First-principles data

We ran PBEsol on HSE06 geometries on Y at the Al position paired with Ti at the Al position in w-aluminium nitride (charge 0, spin 1/2, about Cs symmetry, nucleus: Al with 4 N at 1.87 to 1.91 Å, 2.95 Å from the atom with the most spin, mean of 2 alike) and found that its ²⁷Al quadrupolar coupling constant is -2.79 MHz and its atomic spin population (Voronoi partitioning) is 0.006 electrons. When Y at the Al position paired with Ga at the Al position in alpha-aluminium oxide (charge +1, spin 1/2, about C1 symmetry, nucleus: Al with 6 O at 1.84 to 1.98 Å, 1.87 Å from the atom with the most spin) is calculated with DD-PBE0 on HSE06 geometries, the ²⁷Al quadrupolar coupling constant is -2.28 MHz and the atomic spin population (Voronoi partitioning) is -0.008 electrons. We ran r²SCAN on HSE06 geometries on N at the O position paired with Al at the Zr position in hafnium zirconate in Pc (polar orthorhombic phase, Hf and Zr in alternate (001) planes, charge -1, spin 1/2, on the O site with 1 Hf and 2 Zr at a mean 2.11 Å, about C1 symmetry, nucleus: Al with 5 O at 1.92 to 2.06 Å and 1 N at 1.97 Å, part of the defect, 1.97 Å from the atom with the most spin) and found that its ²⁷Al quadrupolar coupling constant is -6.20 MHz and its atomic spin population (Voronoi partitioning) is -0.005 electrons. We ran PBEsol on HSE06 geometries on Al at the Ge position in alpha-quartz germanium oxide (charge 0, spin 1/2, about C1 symmetry, nucleus: Al with 4 O at 1.70 to 1.87 Å, part of the defect, 1.87 Å from the atom with the most spin) (remark: HSE06, which gave the structure, may spread the hole too far) and found that its ²⁷Al quadrupolar coupling constant is 13.2 MHz and its atomic spin population (Voronoi partitioning) is -0.010 electrons. When Al on Zr's site next to a vacancy of O in monoclinic ZrO2 in P21/c (charge 0, spin 1/2, on the O site with 3 Zr at a mean 2.09 Å, about C1 symmetry, nucleus: Al with 5 O at 1.84 to 2.02 Å, part of the defect, 4.39 Å from the atom with the most spin) is calculated with HSE06 hybrid DFT, the ²⁷Al quadrupolar coupling constant is 8.98 MHz, the EFG asymmetry parameter η is 0.16, the atomic spin population (Voronoi partitioning) is 0.047 electrons, the s contribution to the site's PAW-sphere spin magnetisation is 0.002 electrons, the local p-channel spin population (PAW-sphere projection) is 0.003 electrons and the d contribution to the site's PAW-sphere spin magnetisation is 0.001 electrons.